## RuCuP (F-43m)
HSE06 results
volume per atom: 13 A^3/atom